First-principles data

r2SCAN predicts that a (1 0 1) slab of lithiotantite (LiTa$_3$O$_8$) (top layer 8 O, then LiTa$_3$, from the bulk band edges) has an EA of 5.0 eV.

r2SCAN predicts that a MgZnO$_2$(11-20) slab (space group P3m1) (top layer MgZnO$_2$, then MgZnO$_2$, from the bulk band edges) has an EA of 3.1 eV.